First-principles data

AuGaS2 in Cc
functional: r2SCAN
highest phonon frequency: 404 cm-1
highest longitudinal phonon frequency at gamma: 401 cm-1
mean phonon frequency: 199 cm-1
Debye temperature of the mean phonon frequency: 381 K
widest phonon gap: 57 cm-1
zero point energy: 37.0 meV/atom

YWN3 in Pmc21
functional: r2SCAN
highest polar longitudinal frequency: 982 cm-1

Ba3 O9 Sb2 Zn1 in No. 194, electron carriers
functional: HSE06+SOC
highest power factor over relaxation time (300 K): 2.3 ×10¹⁰ W/(m K² s)
highest power factor over relaxation time (600 K): 6.8 ×10¹⁰ W/(m K² s)
highest power factor over relaxation time (900 K): 12 ×10¹⁰ W/(m K² s)

B1 Li1 O2 in No. 122, for T = 300 K
functional: r2SCAN
lattice thermal conductivity: 36 W/(m K)
isotopically pure lattice thermal conductivity: 37 W/(m K)
lattice thermal conductivity in 100 nm grains: 20 W/(m K)
lattice thermal diffusivity: 11 mm²/s
isochoric heat capacity: 3.11 MJ/(m³ K)
heat capacity weighted anharmonic linewidth percent of frequency: 0.78